Task: estimate the r²SCAN ΔSCF on r²SCAN+rVV10 geometries result for a C atom (in C12H31MoN4; bonded to N and 3 C; one of 2 alike) of reacted Mo(NtBu)2(NMe2)2 (turned into C12H31MoN4 (with H from the slab, on O)) on amorphous SiO2 with 4.1 OH groups/nm² (adsorbate coverage of 0.34 per nm²) (remark: not checked against measurements; one small patch, and a learned potential made the glass; the surface is metastable, as it has a lower form; other products may be lower).
Answer: core-level C 1s binding-energy shift (relative to C bonded to N and 3 C in gaseous Mo(NtBu)2(NMe2)2) 0.02 eV, initial-state part of the C 1s shift (relative to C bonded to N and 3 C in gaseous Mo(NtBu)2(NMe2)2) 0.47 eV and final-state (screening) part of the C 1s shift (relative to C bonded to N and 3 C in gaseous Mo(NtBu)2(NMe2)2) -0.45 eV